DFT results

Al3Zr4C6 (P63/mmc) by r2SCAN -> abs. cross section per particle volume (small sphere in water, 400–700 nm) 12 μm²/μm³, abs. cross section per particle volume (small sphere in water, 700–1350 nm) 7.5 μm²/μm³
RhCo3Te8 (C2/m) by r²SCAN+rVV10 -> orbital-resolved DOS at E_F for Co 3d (eV⁻¹ per Co atom) 0.50, orbital-resolved DOS at E_F for Rh 4d (eV⁻¹ per Rh atom) 0.29, orbital-resolved DOS at E_F for Te 5s (eV⁻¹ per Te atom) 0.012, orbital-resolved DOS at E_F for Te 5p (eV⁻¹ per Te atom) 0.41
C7H13NO2S2 (P21) by r²SCAN+rVV10 -> formation energy from the elements -0.26 eV per atom
ZnAgSr (Imm2) by r2SCAN -> worst-axis ρ_0λ 30.2 ×10⁻¹⁶ Ω m²
PtMgLiGe (F-43m) by r2SCAN -> NN Li–Ge separation 2.68 Å, NN Li–Mg separation 2.68 Å, NN Mg–Pt separation 2.68 Å
C10H14ClN5O4 (P21/m) by HSE06 -> calculated E_g (direct) 4.02 eV, calculated E_g (with SOC) 3.93 eV
Zr2YF11 (Ibam) by r2SCAN -> average Bader volume per Y atom 11.9 Å³, average Bader volume per Zr atom 9.7 Å³, average Bader volume per F atom 14.6 Å³
Ni2Zr3Y2 (C2/m) by r2SCAN -> yttrium electric field gradient (V_zz) -5.69 ×10²¹ V/m², EFG asymmetry parameter η at the Y site 0.01, nickel electric field gradient (V_zz) 7.14 ×10²¹ V/m², EFG asymmetry parameter η at the Ni site 0.43, unsigned quadrupole coupling constant (QCC) of Ni 28.0 MHz, highest nuclear quadrupole resonance frequency of nickel 14.4 MHz
Ba2SiN2 (Cmce) by HSE06 -> calculated band gap 0.00 eV
Sc2Sb (P4/nmm), 121Sb nuclear gamma resonance (NGR) spectrum by r2SCAN -> Sb isomer shift relative to InSb 2.06 mm/s, eQV_zz(Sb) 0.16 mm/s, antimony electric field gradient (V_zz) -0.37 ×10²¹ V/m², EFG asymmetry parameter η at the Sb site 0.00
HfFe5P3 (P21/m) by r2SCAN -> magnetic moment 0.54 μB/atom
ScMgON (P4/mmm) by r2SCAN -> electron effective mass 0.30 m_0
VRuRhGa (P4mm) by r2SCAN -> spontaneous magnetization 0.25 T, spin polarisation P(E_F) 84 %
Au5Ag3 (Cmmm) by r2SCAN -> position of the reflectivity dip 460 nm, R at the reflectance dip 37 %
TaPtBaO6 (P312) by r2SCAN -> formation energy from the elements -2.13 eV per atom
Sr2GaSbSe5 (Cmc21), 121Sb Mössbauer spectrum by r²SCAN+rVV10 -> Sb isomer shift relative to InSb -7.61 mm/s, eQV_zz(Sb) 4.40 mm/s, antimony electric field gradient (V_zz) -10.0 ×10²¹ V/m², EFG asymmetry parameter η at the Sb site 0.07